Calculated properties

Compound & Space group & System & Functional & Remark & Result \\
\hline
CaYPt$_{2}$ & P4/mmm, #123 & neutral Ca vacancy (VCa), 32-atom supercell & r²SCAN+SOC & - & density of states within about 0.4 eV of the Fermi level 0.394 states/eV per atom \\
Ca2MgAg3Al4 & C222 & Ge substituting for Al (site 1 of 3), 1 in 12 & GGA-PBEsol & - & density of states within about 0.4 eV of the Fermi level 0.467 states/eV per atom \\
Sr$_{2}$Rh$_{5}$Zn$_{5}$ & Pmmm, #47 & Ca at the Sr position (CaSr) (next to 12 Rh and 6 Zn), site fraction 1/4 & GGA-PBEsol & - & density of states within about 0.4 eV of the Fermi level 0.630 states/eV per atom \\
Y2Cu7Al & P-4m2 & Li substituting for Cu (site 2 of 5), 1 in 28 & r²SCAN+rVV10 & - & density of states within about 0.4 eV of the Fermi level 0.493 states/eV per atom \\
Hf$_{4}$TiCN$_{4}$ & I4/m, #87 & neutral antisite Ti on the Hf sublattice (TiHf), 30-atom supercell & HSE06 hybrid DFT & - & density of states within about 0.4 eV of the Fermi level 0.279 states/eV per atom \\
CaIrAl$_{4}$Si$_{2}$ & P4/mmm, #123 & - & r2SCAN meta-GGA & - & density of states within about 0.4 eV of the Fermi level 0.200 states/eV per atom \\
ScPd8 & C2/m & - & r2SCAN meta-GGA & - & density of states within about 0.4 eV of the Fermi level 0.942 states/eV per atom \\
fluorite-type PtAl$_{2}$ & Fm$\bar{3}$m, #225 & Zn at the Pt position (ZnPt), 12.5% Zn-doped & r2SCAN meta-GGA & - & density of states within about 0.4 eV of the Fermi level 0.354 states/eV per atom \\
Au$_{3}$CuSn$_{4}$ & P$\bar{3}$m1, #164 & neutral Au vacancy (VAu) (site 2 of 4), 48-atom supercell & r²SCAN+SOC & - & density of states within about 0.4 eV of the Fermi level 0.347 states/eV per atom \\
Fe12CoGe3 & Pm-3m & Si substituting for Ge, 1 in 6 & r2SCAN meta-GGA & - & density of states within about 0.4 eV of the Fermi level 0.678 states/eV per atom; spin polarisation near the Fermi level -48.77 %; net spin moment of the cell 64.77 μB; largest spin moment on one atom 2.912 μB \\
Sr$_{6}$AgIn & C2/m, #12 & neutral antisite In on the Sr sublattice (InSr) (13-fold site), 32-atom supercell & optB88-vdW & - & density of states within about 0.4 eV of the Fermi level 0.902 states/eV per atom \\
RuCu$_{3}$Al$_{4}$ & P4/mmm, #123 & neutral antisite Cu on the Ru sublattice (CuRu), 32-atom supercell & r²SCAN+D3(BJ) & - & density of states within about 0.4 eV of the Fermi level 0.269 states/eV per atom \\
BaCu$_{2}$InSe$_{2}$S$_{2}$ & Fmm2, #42 & - & N12 & - & density of states within about 0.4 eV of the Fermi level 0.343 states/eV per atom; energy of mixing from BaCu2InS4 and BaCu2InSe4 in the I-42m structure 13.61 meV/atom \\
TaNi$_{6}$In & P4/mmm, #123 & - & HSEsol & doubtful: the average over energy may be far from the value at the Fermi level itself, and can even change the other way & density of states within about 0.4 eV of the Fermi level 0.162 states/eV per atom \\
Pd$_{3}$NiGe$_{4}$ & Pm, #6 & As at the Ge position (AsGe) (next to 2 Ge, 2 Ni and 4 Pd), site fraction 1/16 & r2SCAN meta-GGA & - & density of states within about 0.4 eV of the Fermi level 0.306 states/eV per atom \\
SrPd$_{4}$Al$_{8}$ & C2/m, #12 & neutral Al vacancy (VAl) (10-fold site), 26-atom supercell & r²SCAN+rVV10+SOC & - & density of states within about 0.4 eV of the Fermi level 0.338 states/eV per atom \\